In4Ga2As3Sb3 [P3m1], +0.5% uniaxial strain along [1-100]
functional: PBEsol
remark: without LO-TO splitting
highest optical phonon frequency at Γ: 241 1/cm